Compound & Space group & Case & Functional & Remark & Result \\
\hline
Mo (molybdenum) & Im-3m & F_Mo–F_Mo pair (both F atoms off-center), 108-site supercell, 2.52 Å apart on lattice sites 4.46 Å apart, 3 shared host neighbours, each F beside 5 Mo & PBEsol on rescaled r²SCAN geometries & the same calculation in r2SCAN missed its lab check on indium's pairs in Cu and Ag; may include binding to the vacancy beside F; the interaction reaches far, so further shells and periodic images may matter & binding energy (positive for attraction) 0.388 eV \\
O/H-Ge(110) (one H atop every surface Ge, 17.7 O per nm²) & - & reaction 1/2 O2(g) → O(surface), periodic surface cell, 1.36 nm² in area & r²SCAN+rVV10 & this method missed its lab check on metals; a rebuilt layer, which a real surface needn't reach & avg. reaction energy, zero to current coverage -2.75 eV; average ΔE of reaction over the coverage range from 8.8 per nm² to the present coverage -2.76 eV \\
fluorinated Ia-3 In2O3(111) carrying 10.1 F per square nanometre & - & etch step *InF4 + HCl(g) → *InF4-Cl + H (on 1 F) (HCl splitting its H-Cl bond), simulation box with 1.78 nm² in-plane area & r²SCAN+rVV10 & not checked against measurements; a barrierless path may exist; the surface has many forms, and lower ones may exist & activation energy from the adsorbed state 0.04 eV; ETS (relative to separated reactants) -0.41 eV \\
aminated monoclinic HfO2(001) with bridging NH2 at 3.8 per nm² and bridging OH at 3.8 per nm² & - & etch step *Hf + *OH + HF(g) + NH3(g) → *Hf-F + H2O(g) + NH3(g) (HF turning OH into H2O, with NH3 as the proton's relay), periodic surface cell, 1.06 nm² in area & RPBE//r²SCAN+rVV10 & not checked against measurements; other bonds change too; the barrier may be largely the molecule's release from another site; the path doesn't form the gaseous product; the surface is metastable, as it has a lower form & transition-state energy relative to the adsorbed products 0.64 eV \\
amorphous In-Ga-O with In:Ga = 1:2 & - & O atom (bonded to 2 In and 2 Ga at 2.00 to 2.28 Å), quenched structure 4, no defects & HSE06 on r²SCAN geometries & such values missed their lab check; a learned potential made the glass & ¹⁷O quadrupolar coupling constant C_Q 2.91 MHz \\
gaseous Zn(OH) & - & name: hydroxozinc & G0W0@ωB97X-D3(BJ)//ωB97X-D3(BJ) & not checked against measurements & IE of occupied level 7, numbered from the top with degenerate levels merged 17.8 eV; IE of occupied level 8, numbered from the top with degenerate levels merged 29.3 eV \\
SiH2Cl2* → SiH2Cl* + Cl* on Co-precovered, Si-terminated CoSi2(111) (5.4 Co/nm²) & - & slab area 1.12 × 10⁻¹⁴ cm² per cell & rev-vdW-DF2 & this method missed its lab check on clean surfaces' barriers; an adsorbed state may be short-lived; it may split as it lands; the barrier may be far too high, as the path may not begin at the reactant's lowest pose; the program warned about an electronic state & activation energy (Ea) relative to the adsorbed reactant state 1.84 eV \\
cubic SrTiO3 (Pm-3m) with H on 1.23% of the O sites (6.2×10²⁰ cm⁻³) & - & periodic array of neutral dopants, at the undoped r2SCAN lattice, no spin-orbit coupling & r2SCAN & not checked against measurements & M_rms·V_cell for dopant scattering of electrons (q = 0.54 Å⁻¹, states 0.04 eV from Ec) 7 eV Å³ \\
Ir (iridium) & Fm-3m & (110) face, slab thickness 16.3 Å, relaxed 1×1 surface cell, interlayer spacing at the cut 1.36 Å, Ir at a depth of 1.17 Å from the outermost atom & r2SCAN & r2SCAN probably overstates the clean faces' magnetism & out-of-plane displacement Δz from the bulk site (positive outward) 0.05 Å; displacement parallel to the surface from the ideal bulk site 0.00 Å; Bader effective charge Q 0.02 e; d_min(Ir-Ir) 2.628 Å \\
P at the Cu/rock-salt TaN coincidence interface (Cu(111) ∥ TaN(111), Ta-terminated) & - & 0.72 nm² of interface per solute atom, surface cell ratio 13:9, relative rotation 13.9°, residual TaN strain -2.3% / -2.3% & r2SCAN & not checked against measurements; an idealized interface, with no sites tried inside the TaN; the partner has distorted; the conductor would break within itself first & free-surface segregation energy of a substitutional solute in copper, segregated to the Cu fracture surface (negative if bound) -1.00 eV \\
gas-phase reaction CoCp2 + Si(OH)3(Si(OH)3) → Co(Si(OH)3)Cp + Si(OH)3(cyclo[CHCHCHCHCH]) & - & second reactant: a molecular model of an oxygen vacancy, which is an Si-Si bond; surface modeled: silica & ωB97X-D3(BJ) & another of the model's groups binds in the highest saddle, which may lie too low & transition-state entropy at 298 K and 1 bar (relative to the separated reactants, doublet path, step 1 of 2) -212.6 J/(mol K); zero-point contribution to the transition-state enthalpy (relative to the separated reactants, doublet path, step 1 of 2) 8.3 kJ/mol \\
amorphous In-Ga oxide (In:Ga = 1:1) & - & Ga atom (bonded to 4 O; 2.49 Å from the defect) at interstitial H (charge +1; as a hydroxyl; nearest metals Ga at 2.4 Å, Ga at 2.5 Å, Ga at 2.5 Å, Ga at 2.6 Å and In at 3.2 Å) & r2SCAN & not checked against measurements; a learned potential made the glass; without the cell's charged background, about 0.2 eV higher per unit of positive charge; with the core hole its sign may differ & Ga 1s binding energy shift in the initial-state approximation, relative to the Ga mean in the pristine film 0.14 eV; initial-state ΔBE(Ga 1s) vs. the same atom without the defect 0.14 eV \\
saddle point for the gas-phase Ta(OH)2Cl3 + H2O → Ta(OH)3Cl2 + HCl protonolysis reaction & - & singlet-state reaction & ωB97X-D3(BJ) & - & r_Ta–Cl (breaking bond) 2.83 Å; MBO of the breaking Ta–Cl bond 0.35; r_H–O (breaking bond) 1.48 Å; MBO of the breaking H–O bond 0.21; bond-forming Ta···O distance 2.04 Å; Mayer bond order of the incipient Ta···O bond 0.82 \\
TaCl5 on the wurtzite ZnO (10-10) surface, bare & - & intact molecule, surface coverage 0.75 nm^-2 & r²SCAN+rVV10 & not checked against measurements; at best metastable, as a reacted form is lower in r2SCAN+rVV10; a bond of the surface opens & electronic adsorption energy ΔE_ads, exothermic negative -3.95 eV \\
amorphous In-Ga-Zn oxide (In:Ga:Zn = 2:1:2) & - & O atom (bonded to 1 Ga and 2 Zn; 2.77 Å from the defect) at interstitial H (charge -1; as H on metal; nearest metals Zn at 1.6 Å, Ga at 2.9 Å, In at 3.0 Å, Zn at 3.0 Å and In at 3.5 Å) & HSE06 on r²SCAN geometries & such values missed their lab check; a learned potential made the glass; usually not the lowest form at this charge & ¹⁷O quadrupolar coupling constant C_Q 5.23 MHz \\
one Kr atom on free-standing graphene with a 16-atom hole (four rings, fused as in pyrene) whose 10 rim atoms are replaced by O & - & - & RPBE-D3(0) on r²SCAN+rVV10 geometries & r2SCAN+rVV10 missed its lab check on the few such cases measured & E_ads (physisorption, negative = bound) -0.115 eV \\
O at an interstitial site in amorphous Ga-Zn oxide (Ga:Zn = 5:1 at. ratio) & - & site where it relaxes to a peroxide ion in the 0 charge state, one O coordinated to Ga at 1.92 and 2.02 Å, the other to Zn at 1.99 Å and Ga at 2.05 Å, Fermi level at the CBM, relative to ½O2 & HISS & a learned potential made the glass; not checked against measurements, and a related check on crystals missed; a single hole may be bound too weakly; one site in one model & formation energy of the defect in the -1 charge state -0.77 eV \\
ordered ZnSe0.25S0.75 & P-43m & interstitial F (F(i)), alloy with ordered site occupancies & DD-RSH-CAM & a lower state may be missing; this method missed its lab check & most positive thermodynamically stable charge state 1 e; lower limit of the stable charge states -1 e \\
Si diffusion along the Σ5 (001) twist grain boundary in bcc W & - & - & PBEsol & the same calculation in r2SCAN missed its lab check & Em of the Si interstitial/interstitialcy along [310] 1.85 eV; Em of the Si interstitial/interstitialcy along [-130] 1.85 eV \\
NiSi (nickel monosilicide) & Pnma & randomly distributed substitutional Ir on Ni sites, c = 12.0/100 per lattice site, or 24% relative to Ni sites only & PBEsol & - & mass per unit volume 7.91 g cm⁻³; volumetric strain with respect to the ideal crystal with an equal number of sites (error bar of at least 0.5 percentage points) 5.3 % \\
clean Ru(0001) & - & surface Ru atom (bonded to H and 9 Ru; level with the adsorbate-free surface's top heavy atom) beside intact adsorbed Ti(OiPr)4, surface coverage 0.63 nm⁻² & r²SCAN+rVV10 & - & bond length d(Ru-H) 2.05 Å; shortest Ru–Ru bond 2.55 Å; largest bonded Ru–Ru distance 2.75 Å \\
α-cristobalite SiO2(101) slab bearing 4.9 single silanols (≡Si-OH) per square nanometer of surface & - & band of the O-H stretch of weakly hydrogen-bonded OH bonded to Si (the lower in wavenumber of 2 such; 4 modes per cell) at the reacting site after the step O-SiMe3* + BCl3 → O-BCl2* + SiMe3Cl (earlier: SiMe3(NMe2) binds at O-H and loses NMe2 as HNMe2), computational cell 1.6 nm² in area & r²SCAN+rVV10 & the product may have lower forms & mean length of the bonds involved in the stretch 0.965 Å; Cartesian harmonic force constant k coupling the two atoms along their bond 48.3 eV/Å²; d(H···Cl/O) 2.48 Å \\
S substituting for Cu at the Σ5 (310)[001] symmetric tilt grain boundary in θ-CuAl2 & - & 1.1 solute atoms per nm² & r²SCAN + Landauer transport & this method missed its lab check on pure metals' clean boundaries; may include another fault beside the boundary; may not be converged & ΔRA relative to the clean boundary 0.177 fΩ m²; Sharvin-corrected specific resistance 0.679 fΩ m²; electron reflection coefficient R (mean) 38.6 %; G/A (Landauer) 0.5684 ×10¹⁵ S/m² \\
amorphous In-Zn-O with In:Zn = 2:1 & - & O atom (bonded to 2 In and 1 Zn; 2.85 Å from the defect) at interstitial H (charge +1; as a hydroxyl; nearest metals Zn at 2.3 Å, In at 2.6 Å, In at 2.7 Å, In at 2.7 Å and In at 2.8 Å) & r2SCAN & such values missed their lab check; a learned potential made the glass; the structure isn't a minimum in HSE06 & ¹⁷O quadrupolar coupling constant C_Q 4.65 MHz; η (EFG) 0.33 \\